First-principles data

Q: What does r2SCAN+U give for triclinic MnV4O12 [P1, No. 1]?
A: The shear modulus G is 44.0 GPa, the Young modulus is 113 GPa, the Poisson's coefficient ν is 0.29, the mass density is 4.05 g/cm3, the modulus of hydrostatic compression is 87.7 GPa and the universal anisotropy index A^U is 1.7.

Q: What does r2SCAN give for Fe2TaGa [Fm-3m]?
A: The shear modulus G is 98.8 GPa, the Young modulus is 246 GPa, the Poisson's coefficient ν is 0.24, the mass density is 11.3 g/cm3, the modulus of hydrostatic compression is 160 GPa and the universal anisotropy index A^U is 0.49.